Calculated properties

Task: estimate the TASK on r2SCAN geometries result for Cd-doped Ge (Fd-3m, 6.8×10²⁰ cm⁻³, 1.56 at.% substitutional Cd) (periodically repeated neutral dopants, lattice constants fixed at the undoped r2SCAN values, no SOC, L-point conduction band edge) (remark: not checked against measurements; the band is ill-defined at some k-points; the mass is rough, as the band is strongly mixed).
Answer: relative band velocity at EF (doped/undoped, with the dopant-array band-folding correction) 0.92

Task: estimate the TASK on r2SCAN geometries result for Zn₂SnO₄ (P₄₁₂₂) doped with 1.5×10^21 cm^-3 Al on Zn sites (6.25% substitution) (charge-neutral periodic doping, site bonded to 6 oxygen atoms, cell fixed to the undoped r2SCAN lattice, dopant site symmetry 2, no spin-orbit interaction) (remark: not checked against measurements).
Answer: relative band velocity at EF (doped/undoped, with the dopant-array band-folding correction) 0.98, spectral weight of the unfolded band at the Fermi surface 98 %, Al contribution to the band at the Fermi level 0.4 % and fraction of the band on the replaced host atom prior to doping, at the Fermi surface 0.9 %

Q: What does LAK on r2SCAN geometries give for anatase-phase TiO₂ (space group I41/amd) with 1.56% of the Ti atoms replaced by Hf (4.6×10²⁰ cm⁻³) (periodically doped with neutral impurities, r2SCAN cell parameters from before doping, excluding SOC) (remark: not checked against measurements)?
A: The conduction-band velocity normalised to the undoped value, after correction for supercell folding, at the energy to which one electron per dopant would fill the band is 1, the Bloch spectral weight of the unfolded CB where EF would lie if each dopant donated one electron is 98 %, the Hf character of the CB (at EF for 1 e⁻ per dopant) is 0.1 % and the projected weight of the undoped conduction band on the atom to be replaced, at the level one electron per dopant would reach is 1.5 %.

Task: estimate the r2SCAN result for InP (F-43m) with Ca on 1.56% of the In sites (3.1×10²⁰ cm⁻³) (periodic array of neutral dopants, at the undoped r2SCAN+rVV10 lattice, no spin-orbit coupling) (remark: not checked against measurements).
Answer: relative band velocity at EF (doped/undoped, with the dopant-array band-folding correction) 0.86, spectral weight of the unfolded band at the Fermi surface 89 %, Ca contribution to the band at the Fermi level 1.6 % and fraction of the band on the replaced host atom prior to doping, at the Fermi surface 0.4 %

Task: estimate the TASK on r2SCAN geometries result for oxygen-doped 4H-SiC (P6_3mc) with [O_C] = 7.6×10²⁰ cm⁻³ (1.56% of that sublattice) (neutral dopant in a periodic supercell, quasi-cubic site with 4 Si neighbors, undoped r2SCAN lattice parameters, Cs site symmetry, without SOC) (remark: not checked against measurements; another form is close in energy, and other methods may prefer it).
Answer: conduction-band velocity normalised to the undoped value, after correction for supercell folding, at the energy to which one electron per dopant would fill the band 0.97, Bloch spectral weight of the unfolded CB where EF would lie if each dopant donated one electron 68 %, O character of the CB (at EF for 1 e⁻ per dopant) 0.4 % and projected weight of the undoped conduction band on the atom to be replaced, at the level one electron per dopant would reach 0.8 %

Q: What does TASK on r2SCAN geometries give for InAs (F-43m) with Sn on 1.56% of the As sites (2.8×10²⁰ cm⁻³) (periodic array of neutral dopants, at the undoped r2SCAN+rVV10 lattice, no spin-orbit coupling) (remark: not checked against measurements; its carriers are neither clearly free nor bound)?
A: The valence-band velocity renormalisation factor relative to the pristine band, unfolded, at one hole per dopant is 0.82, the Bloch character retained by the unfolded valence band at the energy to which one hole per dopant would empty it is 56 %, the fraction of valence-band states on Sn at the Fermi energy set by one hole per dopant is 15 % and the share of the band on the replaced atom before doping, valence band, at the level that one hole per dopant would reach is 1.2 %.

Task: estimate the r2SCAN result for Zn₂SnO₄ (P₄₁₂₂) doped with 1.5×10^21 cm^-3 Sb on Sn sites (12.5% substitution) (periodically doped with neutral impurities, r2SCAN cell parameters from before doping, excluding SOC) (remark: not checked against measurements).
Answer: relative band velocity at EF (doped/undoped, with the dopant-array band-folding correction) 1, spectral weight of the unfolded band at the Fermi surface 94 %, Sb contribution to the band at the Fermi level 8.3 % and fraction of the band on the replaced host atom prior to doping, at the Fermi surface 2.7 %

Q: What does HSE06 on r2SCAN+rVV10 geometries give for HfS₂ (P-3m1) with 11.1% of the Hf sites occupied by Re (1.7×10²¹ cm⁻³) (periodically doped bulk layered solid, neutral dopants, cell held at the pristine r2SCAN+rVV10 size and shape, no spin-orbit interaction) (remark: not checked against measurements)?
A: The conduction-band velocity normalised to the undoped value, after correction for supercell folding, at the energy to which one electron per dopant would fill the band is 0.95, the Bloch spectral weight of the unfolded CB where EF would lie if each dopant donated one electron is 75 %, the Re character of the CB (at EF for 1 e⁻ per dopant) is 22 % and the projected weight of the undoped conduction band on the atom to be replaced, at the level one electron per dopant would reach is 8.3 %.

Task: estimate the TASK on r2SCAN geometries result for carbon-doped AlP (F-43m) with a dopant concentration of 7.6×10²⁰ atoms/cm³ (3.12% of the phosphorus replaced) (periodically doped with neutral impurities, r2SCAN cell parameters from before doping, excluding SOC) (remark: not checked against measurements).
Answer: relative band velocity at EF (doped/undoped, with the dopant-array band-folding correction) 0.98, spectral weight of the unfolded band at the Fermi surface 97 %, C contribution to the band at the Fermi level 2.1 % and fraction of the band on the replaced host atom prior to doping, at the Fermi surface 2.6 %

Q: What does r2SCAN give for rutile GeO2 (P42/mnm) with Hf on 2.08% of the Ge sites (7.5×10²⁰ cm⁻³) (periodic array of neutral dopants, at the undoped r2SCAN lattice, no spin-orbit coupling) (remark: not checked against measurements)?
A: The conduction-band velocity normalised to the undoped value, after correction for supercell folding, at the energy to which one electron per dopant would fill the band is 0.99, the Bloch spectral weight of the unfolded CB where EF would lie if each dopant donated one electron is 97 %, the Hf character of the CB (at EF for 1 e⁻ per dopant) is 0.2 % and the projected weight of the undoped conduction band on the atom to be replaced, at the level one electron per dopant would reach is 1.2 %.

Task: estimate the r2SCAN result for InN (P63mc) with S on 2.78% of the N sites (8.9×10²⁰ cm⁻³) (periodic array of neutral dopants, at the undoped r2SCAN lattice, no spin-orbit coupling) (remark: not checked against measurements).
Answer: relative band velocity at EF (doped/undoped, with the dopant-array band-folding correction) 1, spectral weight of the unfolded band at the Fermi surface 98 %, S contribution to the band at the Fermi level 1.0 % and fraction of the band on the replaced host atom prior to doping, at the Fermi surface 1.7 %

Task: estimate the HSE06 on r2SCAN geometries result for AlP (F-43m) with Be on 1.56% of the Al sites (3.8×10²⁰ cm⁻³) (periodic array of neutral dopants, at the undoped r2SCAN lattice, no spin-orbit coupling) (remark: not checked against measurements).
Answer: relative band velocity at EF (doped/undoped, with the dopant-array band-folding correction) 0.98, spectral weight of the unfolded band at the Fermi surface 93 %, Be contribution to the band at the Fermi level 1.0 % and fraction of the band on the replaced host atom prior to doping, at the Fermi surface 0.3 %